First-principles data

monoclinic C$_2$H$_9$N$_4$Te$_4$P (space group #9) | r²SCAN+D3(BJ) | shortest P–neighbor distance in the first coordination shell: 1.415 Å | maximum first-shell bond length around phosphorus: 1.415 Å